Simulation summary

ferroelectric LiTaO$_{3}$, interstitial C (C$_{i}$) by DD-RSH-CAM (remark: a lower state may be missing; a charge may not be stable; this method missed its lab check) -> transition level ε(0/-) measured from the VBM 5.13 eV, transition level ε(0/-) measured down from the CBM 1.49 eV, transition level ε(-/2-) measured from the VBM 5.22 eV, transition level ε(-/2-) measured down from the CBM 1.41 eV
methylated amorphous SiO$_{2}$ with 2.8 Si-CH$_{3}$/nm² and 1.4 OH/nm² (model of SiOCH), reaction Ru(dmbd)(CO)3 → Ru(dmbd)(CO)2* + CO (Ru(dmbd)(CO)3 = tricarbonyl(2,3-dimethylbutadiene)ruthenium), 1.45 nm² cell, gas at 10 Pa by transition-state theory on optB88-vdW//r2SCAN+rVV10 (remark: not checked against measurements; one patch of a glass that a learned potential made; the slab may have a lower form) -> Arrhenius activation energy for product desorption into the gas phase at 250 °C 0.35 eV, base-10 logarithm of the product desorption rate constant in s⁻¹ at 250 °C 12.1
reaction MoI4* + Si* → MoI3* + SiI* on Si-terminated hexagonal MoSi2(10-11) by RPBE//rev-vdW-DF2 (remark: the surface itself rearranges; a lower path, on which other bonds change too, may exist) -> activation energy E$_{a}$ (reference: reactants adsorbed separately) 0.85 eV
amorphous Al$_{2}$O$_{3}$ (7.2 OH per nm²) with Ru(tmm)(CO)$_{3}$ chemisorbed as O-Ru(CO)$_{3}$(tmm·H)* via H transfer from O-H* to the tmm ligand, reaction Ru(CO)3(tmm·H)* + H2 → RuH(CO)3* + tmm·H2, 1.11 nm² cell, gas at 10 Pa by transition-state theory on ωB97M-V//r2SCAN+rVV10 (remark: not checked against measurements; one patch of a glass that a learned potential made; the precursor's own reaction is doubtful; the slab has a lower form) -> log10 of the net turnover frequency in s⁻¹ at 150 °C, neglecting competing reactions -15.0, log10 of the net turnover frequency in s⁻¹ at 250 °C, neglecting competing reactions -11.5, log10 of the net turnover frequency in s⁻¹ at 350 °C, neglecting competing reactions -9.1, log10 of the net turnover frequency in s⁻¹ at 450 °C, neglecting competing reactions -7.4
amorphous InGaZnO4 of low density (5.53 g/cm³), O atom (neighbours Ga at 1.80 Å (which has 4 O), Zn at 2.06 Å (4 O), In at 2.17 Å (6 O)), defect-free, quenched sample 1, 1 eV broadening, energy scale calibrated to ZnO's measured peak by LAK with a full core hole on r2SCAN geometries (remark: such values missed their lab check; a learned potential made the glass) -> photon energy at which the O K-edge absorption cross section first reaches 0.25 Mb 531.40 eV, E$_{centroid}$ (O K-edge XAS, 528–548 eV) 538.18 eV, position of the 1st of 2 absorption peaks at the O K edge 534.5 eV, O K-edge absorption peak energy (2nd of 2 peaks) 541.2 eV
bare Si(100) p(2×2) surface with tilted dimers, Cl atom (bonded to Al, and to Si of the surface; one of 2 alike) of intact adsorbed AlCl3, coverage 0.85 per nm² by r2SCAN on r2SCAN+rVV10 geometries -> atoms-in-molecules (AIM) charge on Cl in the ground state -0.78 e, net Bader charge of the core-ionized chlorine atom, core-hole charge included -0.08 e, number of electrons gained by the adsorbate on core-hole formation from Bader analysis, which overestimates the charge transfer 0.30, initial-state ΔBE(Cl 2p3/2) range across like atoms (max − min) 0.10 eV
sinoite (Si$_{2}$N$_{2}$O), vacancy–H complex (V$_{N}$–H$_{i}$), charge -2 by DFT-r2SCAN -> Q_Si (Bader, single atom at r = 3.3 Å from the defect centre) 3.11 e, Q_N (Bader, single atom at r = 3.5 Å from the defect centre) -2.32 e
the aqueous reaction Si(CH3)(OSiH3)3 + S(O)2(OH)(OOH) → Si(OCH3)(OSiH3)3 + H2SO4, undissociated molecules at 1 mol/L in pure water, no explicit solvent by ωB97M-V/SMD//B3LYP-D4 (remark: checked against only a few measurements) -> ΔG at 25 °C -344.8 kJ/mol, electronic reaction energy -353.2 kJ/mol
hexagonal La$_{2}$O$_{3}$, substitutional C impurity at the O site (CO), on the 1a site with 6 La + 6 O neighbours at a mean 2.94 Å, with the pure elements as reservoirs by r2SCAN with HSE06 band edges (remark: not checked against measurements) -> defect formation energy with E$_{F}$ halfway between the VBM and CBM 7.94 eV, favoured charge state with the Fermi energy at the middle of the band gap 2 e
SiCl$_{3}$F_ad → SiCl$_{3}$_ad + F_ad on TiSi$_{2}$(021) (C49 phase, Si termination, axes b > c > a) by harmonic transition-state theory on RPBE//rev-vdW-DF2 (remark: DFT didn't follow the whole path) -> log₁₀(k_−1/s⁻¹), reverse step, per site with θ = 1 for each reacting adsorbate, T = 300 °C 3.7, log10 of the reactive sticking probability at 300 °C -13.6
amorphous In-Ga-O with In:Ga = 1:1, In atom (bonded to 6 O; 3.54 Å from the defect) at interstitial H (charge -1; as H on metal; nearest metals Ga at 1.6 Å, Ga at 2.0 Å, Ga at 2.8 Å, In at 3.2 Å and In at 3.2 Å) by LAK on r2SCAN geometries (remark: such values missed their lab check, which had only other elements; a learned potential made the glass; usually not the lowest form at this charge) -> ¹¹⁵In nuclear quadrupole coupling constant (C_Q) -153 MHz
C [Fd-3m, #227], interstitial Cu at the coherent twin boundary on (111), charge +1 by DFT-r2SCAN -> net atomic charge of Cu from Bader analysis, lowest-energy site in the fault 0.87 e, shortest interatomic distance from Cu at its lowest-energy position in the fault 1.801 angstrom, Bader charge of Cu far from the fault 0.81 e, nearest-neighbor distance of Cu far from the fault 1.673 angstrom